Calculated properties

Ru thermal ALD on the Ru(10-15) surface with sequential Ru(chd)(CO)3, O2 and H2 pulses, doses: 10 Pa for 2 s then 100 Pa for 10 s then 100 Pa for 10 s, with 5 s purges, chd: 1,3-cyclohexadiene
functional: a mean-field microkinetic model on rev-vdW-DF2 (worse than guessing on published processes)
remark: this model missed its lab check; every site acts as a step edge in the model; the precursor already loosens a ligand as it lands; the model has no sink for the precursor's carbon, so any that stays limits growth; no sign that the precursor is stable; saturation is unsure, as dense layers rebuild the surface; rests on which adsorbates are assumed to crowd each other; the precursor may go on decomposing, so the real window may end far lower; the film may be impure; by-products leave only because the model's crowding weakens their binding; near this end, the cycles swing, perhaps falsely, and their mean is taken
maximum ALD window temperature in a 50–400 °C scan: 150 °C

thermal ALD of Ni on Ni(111) from Ni(CH2CHCH2)Cp, then O2, then NH3, doses: 10 Pa for 2 s then 100 Pa for 10 s then 100 Pa for 10 s, with 5 s purges
functional: a mean-field microkinetic model on rev-vdW-DF2 (worse than guessing on published processes)
remark: this model missed its lab check; may miss an oxide, with no Hubbard U; the model has no sink for the precursor's carbon, so any that stays limits growth; no sign that the precursor is stable; saturation is unsure, as dense layers rebuild the surface; the precursor may go on decomposing, so the real window may end far lower; the film may be impure
maximum ALD window temperature in a 50–400 °C scan: 400 °C

Ir thermal ALD on Ir(211) with CpIr(cod) as precursor and O2 as co-reactant, doses: 10 Pa for 2 s then 100 Pa for 10 s, with 5 s purges, cod: 1,5-cyclooctadiene
functional: a mean-field microkinetic model on r2SCAN+rVV10//rev-vdW-DF2 (worse than guessing on published processes)
remark: this model missed its lab check; every site acts as a step edge in the model; the precursor already loosens a ligand as it lands; the model has no sink for the precursor's carbon, so any that stays limits growth; no sign that the precursor is stable; crowding rests on a rough rule
maximum ALD window temperature in a 50–400 °C scan: 400 °C

thermal ALD of TaN on N-terminated ε-TaN(10-11) from TaI5, then NH3, then H2, doses: 10 Pa for 2 s then 100 Pa for 10 s then 100 Pa for 10 s, with 5 s purges
functional: a mean-field microkinetic model on optB88-vdW//rev-vdW-DF2 (worse than guessing on published processes)
remark: this model missed its lab check; the model lacks some of a nitride's states, so a lack of growth may be false; a dose's limit may be the assumed depth at some temperatures
maximum ALD window temperature in a 50–400 °C scan: 400 °C

two-step rhodium thermal ALD on a Rh(211) substrate with a Rh(hfacac)(CO)2–HCOOH pulse sequence, doses: 10 Pa for 2 s then 100 Pa for 10 s, with 5 s purges, hfac: hexafluoroacetylacetonate
functional: a mean-field microkinetic model on optB88-vdW//rev-vdW-DF2 (worse than guessing on published processes)
remark: this model missed its lab check; every site acts as a step edge in the model; the precursor already loosens a ligand as it lands; the model has no sink for the precursor's carbon, so any that stays limits growth; no sign that the precursor is stable
maximum ALD window temperature in a 50–400 °C scan: 400 °C

thermal ALD of Co on Co(0001) from CoCp(CO)2, then O3, doses: 10 Pa for 2 s then 100 Pa for 10 s, with 5 s purges
functional: a mean-field microkinetic model on RPBE//rev-vdW-DF2 (worse than guessing on published processes)
remark: this model missed its lab check; the growth of metal is probably false, as such processes give oxides; the model has no sink for the precursor's carbon, so any that stays limits growth; no sign that the precursor is stable
maximum ALD window temperature in a 50–400 °C scan: 400 °C

CpPtMe3 + H2O2 thermal ALD process for Pt on Pt(111), doses: 10 Pa for 2 s then 100 Pa for 10 s, with 5 s purges
functional: a mean-field microkinetic model on r2SCAN+rVV10//rev-vdW-DF2 (worse than guessing on published processes)
remark: this model missed its lab check; the precursor already loosens a ligand as it lands; the model has no sink for the precursor's carbon, so any that stays limits growth; no sign that the precursor is stable; saturation is unsure, as dense layers rebuild the surface
maximum ALD window temperature in a 50–400 °C scan: 400 °C